Simulation summary

At the r²SCAN-D4/SMD//B3LYP-D4 level, the aqueous reaction H3PO4 + H8O7Si5 (SMILES O[Si]12O[SiH2]O[SiH](O[SiH2]O1)O[SiH2]O2) → H2O + H9O10PSi5 (SMILES O=P(O)(O)O[Si]12O[SiH2]O[SiH](O[SiH2]O1)O[SiH2]O2) (un-ionized molecules at 1 M in pure water, without explicit solvation) (remark: checked against only a few measurements) shows a free energy of reaction ΔGr (T = 25 °C) of 17.4 kJ mol⁻¹.

According to HSE06 on r²SCAN geometries, an In atom (neighbours O at 2.04, 2.13, 2.13, 2.17 and 2.17 Å; nearest metal Zn at 3.01 Å; 4.26 Å from the defect) at an O vacancy with one H 2.6 Å away (charge 0; as H on metal; the missing O was bonded to 1 Ga and 3 Zn; the metals nearest to the vacant site are Ga at 2.0 Å, Zn at 2.3 Å, Zn at 2.6 Å, Zn at 2.8 Å and Zn at 3.3 Å) in amorphous InGaZnO4 with a low mass density of 5.53 g cm⁻³ (remark: a learned potential made the glass; the structure isn't a minimum in HSE06; it may ionize in a larger cell; this form is never the stable one in HSE06) has a s contribution to the local spin moment in the PAW sphere of 0.010 electrons, a np↑ − np↓ within the atomic PAW sphere of 0.002 electrons and a nd↑ − nd↓ in the atom's PAW sphere of 0.000 electrons.

At the rev-vdW-DF2 level, the reaction CH3C(O)CHCCCH* + O* → CH2C(O)CHCCCH* + OH* on Rh(100) shows a breaking C-H bond distance at the TS of 1.42 angstrom, a hydrogen-oxygen distance in the activated complex (bond being formed) of 1.41 angstrom, a ν‡ (magnitude of the imaginary frequency, fixed slab) of 1411 cm^-1, a net QTAIM charge on the adsorbate in the transition state of -1.40 e and a zero-point energy correction to the forward activation energy of -0.13 eV.

According to r²SCAN with HSE06 band edges + a polaron self-interaction correction, Cu on the Ga site in ordered Ga0.75Al0.25P [No. 215] (alloy with ordered site occupancies) (remark: less sure for a partly filled d or f shell; may be too deep; this method missed its lab check) has a (-1/-2) double acceptor level above the valence band of 1.15 eV and a (-1/-2) double acceptor level below the conduction band of 1.14 eV.